First-principles data

Crystal  Symmetry  Case  Theory  Remark  Result
isolated Ag atom on a graphene sheet under 1.5% in-plane biaxial tensile strain  -  -  r2SCAN+rVV10  -  distance to the nearest C atom (at the easiest hop's saddle) 2.75 Å; height above the clean surface's outermost atom (at the easiest hop's saddle) 2.74 Å; Bader charge (at the easiest hop's saddle) 0.02 e; magnitude of its Hirshfeld spin moment (at the easiest hop's saddle) 0.85 μB
V_O–S complex near the a-SiO₂/a-InGaZnO₄ interface  -  in the amorphous InGaZnO₄, 3.3 Å away from interface 1  HSE06  one site in one model; one charge is only metastable; the glass itself may hold the carrier; this method missed its lab check  transition level above valence band of amorphous InGaZnO4 (+2/+1) 2.74 eV
GaN  -  (B_{Ga} + Cd_{Ga}) complex, charge -1, C1 symmetry, local vibrational mode: the 6th highest of 7, in a phonon gap  r2SCAN  its lab check passed, but had no case like this  isotope shift of the harmonic wavenumber (¹⁰B in place of ¹¹B at the defect's B) 4.8 cm-1
amorphous 2:3:1 indium-gallium-zinc oxide  -  O atom (of a hydroxyl; neighbours Ga at 1.89 Å (which has 4 O), Ga at 2.11 Å (5 O); H at 0.971 Å; 0.97 Å from the defect) at interstitial H (charge +1; as a hydroxyl; nearest metals Ga at 2.4 Å, Ga at 2.5 Å, Ga at 3.2 Å, Ga at 3.2 Å and In at 3.5 Å)  r2SCAN with a full core hole  such values missed their lab check; a learned potential made the glass; includes a lasting rearrangement of the glass  shift of the onset of the O K-edge absorption (relative to the same atom without the defect) 1.43 eV; shift of the centroid of the O K-edge absorption (relative to the same atom without the defect) 0.70 eV
hydrogen-terminated germanium (111) with one hydrogen atom on every surface atom  -  band of the rock of CH3 bonded to N (the 2nd highest in wavenumber of 3 such; 3 modes per cell) at the reacting site after the step Ge-H* + Hf(NMe2)4 → Ge-Hf(NMe2)3* + HNMe2, in-plane cell area of 1.2 nm²  r2SCAN+rVV10  the product may have lower forms  harmonic wavenumber of the band's lowest mode 1144 cm-1; harmonic wavenumber of the band's highest mode 1149 cm-1
Ta₂AlC  P6₃/mmc  vacancy-mediated zinc diffusion, occupying the Al lattice site, associated with a missing Al atom  r2SCAN  this method missed its lab check; diffusion in real samples may be far faster  activation energy of diffusion with equilibrium vacancies (against bulk Al) 3.67 eV
ZnO  -  N_{O} center, charge 0, 1 unpaired e⁻, defect conc. 1E20/cm³  PBEsol (partly with r2SCAN force constants) + T-matrix and Boltzmann transport  the same calculation in r2SCAN missed its lab check; leaves out scattering by the defect's spin or reorientation; the change in the bonds probably reaches beyond the atoms calculated; the longest shear waves are probably too slow; sensitive to a small gap between the defect's levels  mean phonon-defect scattering rate from the mass change alone (0.5 THz) 1.1e-05 ns⁻¹; mean phonon-defect scattering rate from the mass change alone (1 THz) 0.00016 ns⁻¹
amorphous SiO2 with 4.1 F per nm²  -  ligand transfer F* + GaCl3 → Cl* + GaFCl2, which hands Cl to a top Si atom (originally bonded to 3 O and 1 F), 1.45 nm² cell  HSE06-D3(BJ)//r2SCAN+rVV10  r2SCAN+rVV10 missed its lab check on barriers; one patch of a glass that a learned potential made; the surface is metastable, as it has a lower form  activation barrier (from the adsorbed state) 1.28 eV; transition-state energy (relative to the separated reactants) 0.54 eV; reverse barrier (from the adsorbed products) 0.61 eV; overall barrier (largest rise from any state to a later one, desorption included) 1.64 eV
a Ge dangling bond (backed by two Ge and one O) with B in place of the Ge near the interface of HfO2 on Ge(001)  -  0.3 Å into the Ge from interface 2, the lower (001) face of Ge against HfO2  HSE06  one site in one model  net spin moment (charge state -2) 2 μB; length of the B atom's shortest bond, to Ge (charge state -2) 1.993 Å; intrinsic atomic orbital (IAO) charge of the B atom (charge state -2) -0.45 e; largest Hirshfeld spin of one atom, on B (charge state -2) 1.01 μB
AlAs  F4̄3m  C_As at the As core of the 30° Shockley partial dislocation, Burgers vector 1/6⟨112⟩, line along ⟨110⟩, glide plane (111), core structure: glide set, with its core atoms paired along the line, one defect per 16.1 Å of line  HSE06 on r2SCAN geometries  the same calculation in r2SCAN missed its lab check in Si; includes the potential of a charged line, which depends on the cell  binding energy to the dislocation (positive if they attract, Fermi level 0.68 eV above the valence band) 0.63 eV; binding energy to the dislocation (positive if they attract, Fermi level 1.34 eV above the valence band) 0.63 eV
Ta₂N  P3̄m1  unsupported 2.94-nm-thick nanosheet with (0001) faces, made, 18 atomic layers, Ta termination top and bottom, bulk-truncated d_12(Ta–N) = 1.26 Å  RPBE on rescaled r2SCAN geometries  not checked against measurements  excess energy over the bulk crystal (0 K) 0.162 eV/atom; excess energy per nominal surface area (0 K) 2.80 J/m²
InGaZnO₄  P2/m  (Hf_{In} + V_{Ga}) complex, with an ordered cation distribution, In sublattice site surrounded by 6 O at 2.19 Å on average, net spin moment 3 μB when the charge is +3 and 2 μB when it is +2  HSE06  the same atoms are lower as another defect; the spin is unsure  transition level above valence band (+3/+2) 0.48 eV; transition level below conduction band (+3/+2) 2.54 eV
VAl3  I4/mmm  D022 structure, in tension along [110], other stresses relaxed  r2SCAN  -  volume change (at 15% tensile strain) 11.0 %; volume change (at 17.5% tensile strain) 12.5 %; volume change (at 20% tensile strain) 13.8 %; volume change (at 22.5% tensile strain) 14.6 %
a-Al₂O₃ on a-InGaZn₄O₇  -  Ga atom (bonded to 5 O at 1.88 to 2.02 Å; bonded to the added O; 0.3 Å into the amorphous InGaZn4O7 from the interface) at interstitial O (charge -2; 0.6 Å into the amorphous Al2O3 from the interface) in a stack  r2SCAN ΔSCF on HSE06 geometries  atoms' shifts narrowly missed their lab check; one small model of the interface; includes a wider rearrangement of the stack  core-level Ga 2p binding-energy shift (relative to the mean line inside the amorphous InGaZn4O7 without the defect) -0.68 eV
the reaction Co(acac)2(g) + CH3CH(CH3)OH(g) → Co(s) + CH3C(CH3)O(g) + 4 C2H4(g) + 2 CO2(g)  -  acac: acetylacetonate  r2SCAN+rVV10//rev-vdW-DF2  this method missed its lab check, putting depositions too far uphill  electronic reaction energy 3.60 eV; reaction free energy with each gas at 1 bar (200 °C) -0.60 eV; reaction free energy with each gas at 1 bar (300 °C) -1.39 eV; reaction free energy with each gas at 1 bar (400 °C) -2.17 eV
wurtzite Al0.67Sc0.33N with As on 8.33% of the anion sites  -  stress-free, one quasi-random Al32Sc16N44As4 cell, uniform polarization reversal through the layered hexagonal structure  LDA  not checked against measurements  switching barrier 157.6 meV per formula unit; energy of the reversed state relative to the start, with the dopants left in place 6.3 meV per formula unit; spontaneous polarization (half the charge switched along c) 106.0 μC/cm²
monoclinic ZrO₂  -  Ti_{Zr} center, spin magnetic moments of 1 and 2 μB in charge states -1 and -2, respectively  r2SCAN  one charge would lose its carrier to a band; this method missed its lab check  transition level above valence band (-1/-2) 4.24 eV; transition level below conduction band (-1/-2) -0.09 eV
amorphous gallium zinc oxide with an atomic Ga:Zn ratio of 1:1  -  O atom (bonded to 2 Ga and 1 Zn at 1.86 to 1.97 Å), defect-free, melt-quenched sample 6  LAK on r2SCAN geometries  such values missed their lab check; a learned potential made the glass  quadrupole coupling C_Q of ¹⁷O 4.82 MHz
hydroxylated rutile SnO2(110), with 4.7 terminal OH and 4.7 bridging OH per nm²  -  reaction O-H* + SnBr4 → O-SnBr3* + HBr (first ligand exchange), 1.29 nm² cell  r2SCAN+rVV10  sensitive to the slab's thickness  Bader charge of the reacting H atom at the transition state 0.26 e; Bader charge of the reacting Sn atom at the transition state 1.95 e; Bader charge of the reacting Br atom at the transition state -0.26 e
AlN  -  (Ga_{Al} + Li_{Al}) complex, charge 0, spin 1, about Cs symmetry, nucleus: N with 2 Al at 1.89 Å, 1 Ga at 1.93 Å and 1 Li at 2.27 Å, 3.46 Å from the atom with the most spin  HSE06  -  net p spin on the atom (in its PAW sphere) 0.483 electrons
HfZrO₄  Pc  Zn_{Hf} center, polar orthorhombic phase, Hf and Zr in alternate (001) planes, charge -1, spin 1/2, about C1 symmetry, nucleus: Hf with 7 O at 2.02 to 2.26 Å, 2.26 Å from the atom with the most spin  DD-PBE0 on HSE06 geometries  this charge is never the stable one  net spin on the atom (in its Voronoi cell) -0.011 electrons
cyclo[C(CH₃)(SiI)CHCHCHCH]/HfSi(210) (Si termination, b < c < a)  -  -  rev-vdW-DF2  some starts fell apart, so it may be short-lived  net Bader charge on the adsorbate -0.64 e; work function change on adsorption (one adsorbate per 1.07 nm²) -0.25 eV; highest harmonic wavenumber of the adsorbate 3127 cm-1
amorphous indium zinc oxide with an atomic In:Zn ratio of 2:1  -  O atom (of a hydroxyl; neighbours In at 2.21 Å (which has 5 O), In at 2.25 Å (6 O), In at 2.45 Å (6 O); H at 0.975 Å; 0.98 Å from the defect) at interstitial H (charge +1; as a hydroxyl; nearest metals In at 2.6 Å, In at 2.6 Å, In at 2.6 Å, In at 2.7 Å and Zn at 2.8 Å)  LAK ΔSCF on r2SCAN geometries  a learned potential made the glass; includes a lasting rearrangement of the glass; without the cell's charged background, about 0.2 eV higher per unit of positive charge  core-level O 1s binding-energy shift (relative to its element's mean in the defect-free film) 2.06 eV
bare tetragonal SrTiO3(001), TiO2-ended  -  ordered monolayer of the carboxylic acid C5H10O2 (R-COOH → RCOO* + H*, R = butyl, H* on a surface anion), surface density 3.3 molecules per nm², 1 in each cell  rev-vdW-DF2  this kind of calculation missed its lab check  monolayer thickness (from the uncoated surface's top atom to the molecules', not counting H) 4.7 Å